Calculated properties

PET-OMat-S (machine-learned potential) run on Nb₂NiAs [No. 11] (remark: without LO-TO splitting) finished: highest Γ-point phonon frequency = 297 1/cm
DFT-r2SCAN run on Hf₂AuAs₄ [No. 115] finished: density of states within about 0.2 eV of the Fermi energy = 0.173 states/eV per atom